DFT results

* Na2SrSiS4 [P-42c]: PET-MAD-S 1.6 (machine-learned potential) volume 25.6 Å³/atom